First-principles data

With HSE06 hybrid DFT, we obtain for Bi2Ca2SrBaO (#107) a crystal density of 5.785 g/cm³, an avg. NN distance rNN of 2.841 Å, a lattice parameter a of 4.890 Å, a c-axis lattice parameter of 17.74 Å and a ⟨d⟩ from the Bi site to its 9 NNs of 3.462 Å.
Calculations on CoAu2Ba2O2Se2 (#139) with DFT (PBEsol) yield a crystal density of 8.988 g/cm³, an avg. NN distance rNN of 2.508 Å, a lattice parameter a of 4.039 Å, a c-axis lattice parameter of 20.78 Å and a ⟨d⟩ from the Au site to its 8 NNs of 2.809 Å.
Calculations on Zr3TeSe5 (#157) with r2SCAN+D3(BJ) yield a crystal density of 5.507 g/cm³, an avg. NN distance rNN of 2.706 Å, a lattice parameter a of 6.616 Å, a c-axis lattice parameter of 6.333 Å and a ⟨d⟩ from the Zr site to its 6 NNs of 2.725 Å.
Calculations on PdAu (#141) with r2SCAN meta-GGA yield a crystal density of 15.56 g/cm³, an avg. NN distance rNN of 2.836 Å, a lattice parameter a of 4.010 Å, a c-axis lattice parameter of 8.050 Å and a ⟨d⟩ from the Au site to its 12 NNs of 2.839 Å.
With r2SCAN meta-GGA, we obtain for VLu2AsO8 (#119) a crystal density of 6.598 g/cm³, an avg. NN distance rNN of 1.788 Å, a lattice parameter a of 6.987 Å, a c-axis lattice parameter of 6.226 Å and a mean Lu–neighbor distance (8 nearest neighbors) of 2.320 Å.
Calculations on Ga4NP2Bi (#25) with r2SCAN meta-GGA yield a crystal density of 5.796 g/cm³ and an avg. NN distance rNN of 2.274 Å.
Calculations on Sr2Ag2SiGe (P4mm) with r2SCAN meta-GGA yield a crystal density of 5.498 g/cm³, an avg. NN distance rNN of 2.872 Å, a lattice parameter a of 4.537 Å, a c-axis lattice parameter of 7.215 Å and a ⟨d⟩ from the Ag site to its 4 NNs of 2.704 Å.
With r2SCAN meta-GGA, we obtain for In6Bi3Pt (Cm) a crystal density of 8.711 g/cm³, an avg. NN distance rNN of 2.855 Å, a mean Bi–neighbor distance (7 nearest neighbors) of 3.256 Å and a mean Pt–neighbor distance (7 nearest neighbors) of 2.731 Å.